DFT results

(0001)-oriented dhcp Al surface, film thickness 16.4 Å
functional: SCAN
calculated bandgap: 0.00 eV
experiment: bulk Al (phase not stated): band gap = 0 eV (a metal, no gap)

SiGe2N4 (Imma)
functional: PET-OMat-S+D3(BJ) (machine-learned potential)
cell volume per atom: 9.4 Å³/atom

Ga5P2As2Sb (I-4m2)
functional: PET-OMat-S (machine-learned potential)
frequency of the lowest Γ-point optical mode (negative values denote imaginary frequencies): 52.35 cm⁻¹

ordered InSb0.75As0.25 (P-43m), neutral vacant Sb site, 32-atom cell, μi = μi(pure element)
functional: SevenNet-l3i5 (machine-learned potential)
E_form: 1.69 eV

GaAl5P6 (Cm), Se substituting for P (site 2 of 6), substituted fraction x = 1/18
functional: DFT-PBE
a-axis lattice constant: 14.44 angstrom
unit-cell parameter b: 3.885 angstrom
length of lattice vector c: 9.308 angstrom
⟨dNN⟩ (dopant site, 4-fold coordination): 2.547 angstrom
lattice volume change on a per-atom basis: 0.741 %

(11-20)-oriented MnFePtNi surface (R3m), film thickness 8.0 Å
functional: DFT-PBEsol
remark: not the ground state
work function Φ: 4.50 eV

Hg2PBr (R3m), nanosheet, number of layers: 2
functional: PBE+D4
remark: doubtful
work function Φ: 3.79 eV

(100)-oriented Ga3Al2AsSb4 surface (Imm2), film thickness 8.6 Å
functional: DFT (LDA)
electron affinity: 4.45 eV